DFT results

Compound; System; Functional; Remark; Energy change on segregation from the most stable site in bulk CuAl2 (negative for binding) [eV]
interstitial O solute at the asymmetric θ-CuAl2 grain boundary with boundary planes (-5 -3 4) and (-3 2 1) and misorientation angle 31°; 88 sites prescreened with a machine-learned potential, this one at rank 2 from the most stable, 0.91 solute atoms per square nanometre; DFT (r2SCAN); not checked against measurements; -0.02